Q: What does optB88-vdW give for a two-dimensional crystal of In2 Se1 Te1 [Cm, no. 8] (1 layer) (remark: doubtful)?
A: The CBM depth below vacuum is 4.30 eV.

Task: estimate the DFT-LDA result for the (010) facet of Cd1 Mg1 O4 Zn2 [Amm2, no. 38] (7.9 Å film) (remark: doubtful: it includes the strain energy of another functional's geometry).
Answer: surface energy per unit area 2.66 J/m²

Q: What does DFT (PBEsol) give for the (112̄0) facet of Au1 Cu1 Sn2 [P3̄m1, no. 164] (6.5 Å film)?
A: The density of states within about 0.2 eV of the Fermi energy is 0.587 states/eV per atom.

Task: estimate the SCAN result for CsTiBr3 [P63/mmc].
Answer: net magnetic moment μ 0.40 μ_B/atom

Q: What does DFT (PBEsol) give for Hf1 Se4 Sn1 [Pc, no. 7]?
A: The ΔEf is -0.72 eV atom⁻¹.

Task: estimate the DFT (PBEsol) result for neutral antisite Cu on the Ag sublattice in Ag1 As2 Cu1 S2 [Pmn2₁, no. 31] (24-atom cell).
Answer: density of states within about 0.4 eV of the Fermi energy 0.086 states/eV per atom

Task: estimate the DFT (PBEsol) result for Hf3 S3 Se2 Te1 [P31m, no. 157] (remark: doubtful: it includes the strain energy of another functional's geometry).
Answer: ΔH_mix relative to HfSSe (P3m1) and HfSTe (P3m1) 4.237 meV atom⁻¹

Task: estimate the DFT (PBEsol) result for a neutral Ge-on-Si antisite in MoGeSi [I4mm] (27-atom cell).
Answer: average outward relaxation of the first-neighbor shell around the defect 0.019 Å and maximum host-atom displacement 0.024 Å

Q: What does HSE06@PBE give for the (112̄0) facet of Cd1 Mg1 S2 [R3̄m, no. 166] (11.4 Å film)?
A: The CBM depth below vacuum is 3.99 eV.

Q: What does DFT (PBEsol) give for Ca2 H6 Os1 [Fm3̄m, no. 225]?
A: The ΔEf is -0.66 eV atom⁻¹.

Q: What does SCAN give for Au10 Rb1 Sr1 [P6/mmm, no. 191]?
A: The calculated energy gap is 0.00 eV.

Q: What does HSE06 hybrid DFT give for F8 Mg3 Ni1 [P2/m, no. 10] (remark: doubtful)?
A: The calculated largest gap near EF is 6.411 eV.

Task: estimate the DFT-LDA result for Cu7Au2Zn3 [P321].
Answer: calculated energy gap 0.00 eV

Q: What does DFT (PBE) give for Au1 Cl1 Cs1 I2 [I4/mmm, no. 139]?
A: The hole effective mass (harmonic mean over directions) is 0.221 m_0.

Q: What does r2SCAN+D4 give for a neutral Te vacancy in wurtzite magnesium telluride (36-atom cell, Te-rich) (remark: doubtful: it includes the strain energy of another functional's geometry)?
A: The formation enthalpy is 4.37 eV.

Q: What does DFT (PBE) give for a two-dimensional crystal of Bi2 Sb4 Se6 Te3?
A: The CBM depth below vacuum is 4.81 eV.

Q: What does PET-OMat-S (machine-learned potential) give for C1 N1 Ti2 [P4/mmm, no. 123]?
A: The V/N is 9.9 Å^3/atom.

Task: estimate the PBE+D3 result for a sheet of SiS2.
Answer: ionization potential (IP) 6.61 eV

Q: What does RPBE give for O8 Si1 Sn2 Zr1 [Cm, no. 8] (remark: doubtful: it includes the strain energy of another functional's geometry)?
A: The ΔH_mix relative to ZrSi₃O₈ (Fmm2) and ZrSn₃O₈ (Fmm2) is 7.277 meV atom⁻¹.

Task: estimate the GFN1-xTB (tight binding) result for neutral antisite Ge on the Si sublattice in Ge1 Si1 [Iba2, no. 45] (32-atom cell).
Answer: density of states within about 0.4 eV of the Fermi energy 0.192 states/eV per atom

Task: estimate the r2SCAN meta-GGA result for CuZr2Sb3 [P-4m2].
Answer: density of states within about 0.4 eV of the Fermi energy 0.506 states/eV per atom

Task: estimate the PBE0@PBE result for the (111) facet of cesium tin(IV) iodide [Fm3̄m, no. 225] (13.9 Å film).
Answer: calculated minimum direct band gap 1.927 eV

Task: estimate the r2SCAN meta-GGA result for neutral Cu at an interstitial site in Cd4 S3 Se1 [P3m1, no. 156] (32-atom cell, from the pure elements).
Answer: formation enthalpy 2.08 eV

Q: What does PET-OMat-S+D3(BJ) (machine-learned potential) give for a substitutional Ta impurity at the Ti site in S6 Sn2 Ti1 [P3̄m1, no. 164] (1 in 4)?
A: The energy of substitution is 0.65 eV.